[r2SCAN with HSE06 band edges] Au2Bi on a GaN (0001) substrate (remark: this method failed its lab check): electron injection barrier = 0.91 eV, hole injection barrier = 2.25 eV
[r2SCAN] amorphous Al2Mg2O5 on a 4H-SiC substrate (remark: a learned potential made the glass): density of the dielectric = 2.834 g cm⁻³, electronic contribution to the insulator's dielectric constant = 2.681